Simulation summary

compound  system  functional  remark  result
NH3-mediated Si–O bond hydrolysis in Si(OSiH3)3–OH (SiO2 cluster model) in water  3 additional explicit water molecules, 1 M etchant, associative pathway, not the lowest path found  LC-ωPBE-D3(BJ)/SMD//B3LYP-D4  this method missed its lab check  Gibbs energy barrier at 25 °C (largest rise from the reactants or any minimum reached first) 67.2 kJ/mol
aqueous oxidation of the Si-Si bond of SiH3-SiH3 (a cluster model of silicon) by H2O2 with H3O⁺  concerted oxidation pathway, 3 extra explicit waters, 1 mol L⁻¹ pre-associated etchant  r²SCAN-D4/SMD//B3LYP-D4  this method missed its lab check; another saddle is lower in this method  Gibbs energy barrier at 25 °C (largest rise from the reactants or any minimum reached first) 98.3 kJ/mol; log10 of the Eyring rate per bond in s⁻¹ (25 °C, 1 mol/L of preassociated etchant) -4.4
H3PO4-mediated Si–N bond cleavage in the Si(NH2)2(OH)-NHSiH3 cluster model of SiN_x in water  2 additional explicit water molecules, 1 M etchant, associative mechanism  ωB97M-V/SMD//B3LYP-D4  this method missed its lab check; probably overstates the barrier, as another protonated group would leave first; another path, with a much lower barrier, may be taken instead; ωB97M-V's Si-N barriers are far below those from measured etch rates  Gibbs energy barrier at 25 °C (largest rise from the reactants or any minimum reached first) 46.0 kJ/mol; log10 of the Eyring rate per bond in s⁻¹ (25 °C, 1 mol/L of etchant) 4.7
Si-O bond breaking by HF2⁻(aq) in SiO2 modeled as a Si(OSiH3)F2-OSiH3 cluster  6 additional explicit water molecules, 1 M etchant, associative mechanism  LC-ωPBE-D3(BJ)/SMD//B3LYP-D4  this method missed its lab check  Gibbs energy barrier at 25 °C (largest rise from the reactants or any minimum reached first) 37.2 kJ/mol; log10 of the Eyring rate per bond in s⁻¹ (25 °C, 1 mol/L of etchant) 6.3